Simulation summary

According to RPBE, diffusion of the pair of substitutional S and a vacancy on Si sites along the Σ5 (310)[001] symmetric tilt grain boundary in fluorite NiSi2 (remark: not checked against measurements; a lower path may exist) has an Em along [001] of 1.43 eV, an Em along [13̄0] of 1.88 eV, a lowest-direction migration energy relative to bulk of 0.07 eV and a migration barrier in the easiest direction minus the bulk's, plus the segregation energy of -0.89 eV.